DFT results

crystal & space group & system & method & remark & result \\
\hline
VNi₃ & P6₃/mmc & - & PBEsol & - & density of states within about 0.4 eV of the Fermi level 0.900 states/eV per atom; shear modulus (Hill average) 107.0 GPa; Young's modulus (Hill average) 279.8 GPa; elastic constant C11 422.1 GPa; elastic constant C12 169.2 GPa; elastic constant C13 139.3 GPa \\
PdNi₂ & P3̄m1 & - & r2SCAN & - & volume 12.3 Å³ per atom \\
(1 0 0) Hg₃Zn₂Te₅ surface & C2 & 10.0 Å film & PBEsol & - & ionization potential 5.26 eV \\
Mg₃CdZn₂S₆ & Cm & neutral Zn antisite on the Mg site (site 3 of 3), 36-atom cell, from the pure elements & r2SCAN & - & defect formation energy 1.36 eV \\
TiNb₂Ga₂ & - & film with its surfaces parallel to the (100) planes, about 14 Å thick (on the ordered crystal's own axes), with Ge for the outermost Ga & PBEsol & - & density of states within about 0.2 eV of the Fermi level 0.856 states/eV per atom; spin polarisation near the Fermi level -0.93 %; largest spin moment on one atom 0.390 μB \\
TiNbMnRu & P4mm & - & MVS & doubtful & mean Fermi velocity 4.345 10⁵ m/s \\
Li2HOCl & P4mm & neutral Li vacancy, 40-atom cell & HSE06+D3(BJ) & - & calculated widest gap near the Fermi level 6.457 eV; calculated gap between filled and empty levels 0.102 eV; net spin moment of the cell 1 μB \\
BaMoW₂Se₃ & P2₁/m & - & optPBE-vdW & - & volume 23.1 Å³ per atom \\
(0 1 0) Pb₅SnTe₆ surface & C2/m & 20.4 Å film & HSE06 & - & ionization potential 4.69 eV \\
Nb3In & P4/mmm & Hg substituting for In, 1 in 8 & optB88-vdW & - & density of states within about 0.4 eV of the Fermi level 0.690 states/eV per atom \\
Hf₄NbC₂N₃ & Cm & - & PBEsol & - & bulk modulus 275 GPa \\
Na₂MnSnO₄ & P2/m & - & PBEsol & - & lattice constant a 5.543 Å; lattice constant b 3.168 Å; lattice constant c 5.734 Å \\
NbVRu2 & P4/mmm & - & HSE06 & - & density of states within about 0.4 eV of the Fermi level 0.610 states/eV per atom \\
RhPdAgIn & F-43m & (110) surface, 4.5 Å film & PBEsol & - & surface energy 1.45 J/m² \\
ScHf2Co4Si4 & C2/m & - & r²SCAN+SOC & - & density of states within about 0.4 eV of the Fermi level 0.595 states/eV per atom \\
(112̄0) Hf₂NiCu₃Al₂ surface & P3m1 & 10.4 Å film & PBEsol & - & work function 4.56 eV \\
(1 1 0) Ni₂P₂O₇ surface & C2/m & 5.0 Å film & PBEsol+SOC & not the ground state & calculated band gap 0.33 eV \\
Sc₂Ru₃In & Cmmm & - & PBEsol & - & volume 16.0 Å³ per atom \\
(0 1 0) Pd₂B surface & Pnnm & 10.2 Å film & PBEsol & - & density of states within about 0.2 eV of the Fermi level 0.292 states/eV per atom \\
Mg2Zn3Se4Te & R3m & - & r²SCAN+SOC & doubtful: it includes the strain energy of another functional's geometry & energy of formation -0.96 eV per atom \\
V₅RhSi₂ & P4̄m2 & - & AM05 & - & density of states within about 0.4 eV of the Fermi level 0.689 states/eV per atom \\
Ti₈SiGeC₄S₂ & Imm2 & - & SevenNet-l3i5 (machine-learned potential) & - & energy of formation -1.11 eV per atom \\
MgZn₃Se₄ & I4̄2m & Hg dopant on a Zn site (site 1 of 2), 1 in 12 & r²SCAN+D3(BJ) & - & calculated widest gap near the Fermi level 1.996 eV; calculated gap between filled and empty levels 1.996 eV \\
YPtSn & P31m & Ta dopant on an Y site, 1 in 9 & MS-B86bl & - & density of states within about 0.4 eV of the Fermi level 0.334 states/eV per atom \\
Ga₂Al₄AsSb₅ & P3m1 & Mg dopant on an Al site (site 2 of 4), 1 in 16 & r2SCAN & - & substitution energy 0.43 eV \\
PtAgCu5Al & R3m & (11-20) surface, 4.2 Å film & r2SCAN & doubtful & density of states within about 0.2 eV of the Fermi level 0.397 states/eV per atom \\
B2 CoFe & - & - & PBEsol+DMFT & - & largest lasting moment of a d shell in the paramagnet 2.417 μB; largest instantaneous moment of a d shell 2.681 μB \\
Hf2SnGeO8 & I-4m2 & - & mBEEF & - & hole mass (harmonic mean over directions) 1.602 m_e \\
Co₂Al₅ & P6₃/mmc & Pd dopant on an Al site (next to 6 Al and 6 Co), 1 in 20 & r2SCAN & - & density of states within about 0.4 eV of the Fermi level 0.360 states/eV per atom \\
MgCdZn₂O₄ & I4̄m2 & - & MACE-MPA-0 (machine-learned potential) & - & volume 11.0 Å³ per atom \\
(1 0 0) HfPtPdCu surface & I4̄m2 & 9.9 Å film & SOGGA & - & work function 4.46 eV \\
Mo₂CrRuN₄ & P3m1 & - & SevenNet-0 (machine-learned potential) & doubtful: the cell is unstable against strain in DFT & shear modulus (Hill average) 86.64 GPa; Young's modulus (Hill average) 239.7 GPa; elastic constant C11 485.8 GPa; elastic constant C12 295.9 GPa; elastic constant C13 221.9 GPa; elastic constant C33 633.6 GPa \\